Sr3GeO5 [P-43m] by hybrid DFT (HSE06) → calculated band-gap energy 3.84 eV
Sn₂PbGeBr₈ [P2/m] by hybrid DFT (HSE06) → calculated band-gap energy 2.10 eV
C₂₂H₂₈Cd₃N₂O₁₄P₂ [P1̄] by r2SCAN+rVV10 → calculated band-gap energy 3.73 eV
C₁₉H₁₇N [P2₁] by hybrid DFT (HSE06) → calculated band-gap energy 3.65 eV